Simulation summary

Compound & Symmetry & System & Functional & Work function [eV] \\
\hline
Ba2BiIr3O12 & C2/m, no. 12 & (20-1) face, terminated by Ba over O & r2SCAN & 4.7 \\
Ca3Zn3Al & Cmcm, no. 63 & (100) face, terminated by Ca3Zn3Al over Ca3Zn3Al & r2SCAN & 3.4 \\
CePt4In & F-43m & (110) surface, ending in half a plane of Pt over CePt2In & r2SCAN & 4.2 \\
ScHfN2 & R-3m, no. 166 & (10-11) face, terminated by Sc over N & r2SCAN & 3.0 \\
Sc5Co4Ni & P4/mmm, no. 123 & (110) face, terminated by Sc5Co4Ni over Sc5Co4Ni & r2SCAN & 4.0 \\
Dy2Co7B3 & P6/mmm & (10-11) surface, ending in B (out of CoB) over 3 Co & r2SCAN & 4.0 \\
hexagonal Laves phase SmOs2 & - & (10-11) face, terminated by Os over SmOs & r2SCAN & 3.5 \\
Cu3Au-type ScIr3 & - & (100) face, terminated by ScIr over 2 Ir & r2SCAN & 4.5 \\
MAX-phase Zr2InN & - & (0001) face, terminated by In over Zr & r2SCAN & 4.0 \\
SrLaGa4 & P6/mmm, no. 191 & (10-10) face, terminated by a half layer of SrLa over 2 Ga & r2SCAN & 2.9 \\
ThRhSn & P-62m & (10-10) surface, ending in ThRhSn over Sn & r2SCAN & 3.6 \\
CaPdIn & Pnma & (001) surface, ending in Ca over Pd & r2SCAN & 3.0 \\
Ta4NiP & P4/mcc & (100) surface, ending in Ta over Ta and Ni & r2SCAN & 3.8 \\
Y2CuZn2 & C2/m, no. 12 & (20-1) face, terminated by Y2Zn over Zn & r2SCAN & 2.9 \\
Sc6Ir7Al16 & Fm-3m & (110) surface, ending in 2 Al over 2 Sc & r2SCAN & 4.1 \\
Sc5TaC4 & C2/m, no. 12 & (001) face, terminated by Sc over C & r2SCAN & 3.1 \\
ZrTi2C2 & R-3m, no. 166 & (0001) face, terminated by Ti over C & r2SCAN & 4.5 \\
ScNi5 & P6/mmm & (10-11) surface, ending in ScNi2 over Ni & r2SCAN & 4.2 \\
Fe3Ge & Fm-3m, no. 225 & (111) face, terminated by a half layer of Fe over Ge & r2SCAN & 4.3 \\
Ru2Si & C2/m, no. 12 & (100) face, terminated by Ru over Si & r2SCAN & 4.7 \\
BaAg2GaSn & Imm2, no. 44 & (001) face, terminated by Ag over Sn & r2SCAN & 4.0 \\
LaCoGe3 & I4mm, no. 107 & (101) face, terminated by Ge over Ge and Co & r2SCAN & 4.7 \\
L12 Ni3Ge & - & (110) face, terminated by a half layer of Ni over NiGe & r2SCAN & 4.3 \\
Ba2SbTeSe5 & Cmc2_1, no. 36 & (100) face, terminated by Ba2SbTeSe5 over Ba2SbTeSe5 & r²SCAN+rVV10 & 4.2 \\